Simulation summary

Calculations on C at the asymmetric 52.2° grain boundary (3 -4 0)/(2 -11 10) (Σ75) in fcc Ir (minimum-energy arrangement found, solute density 3.61 atoms nm⁻²) with RPBE (remark: not checked against measurements) yield a segregation energy from its most stable site in bulk Ir (negative if bound) (mean per solute atom) of -1.69 eV.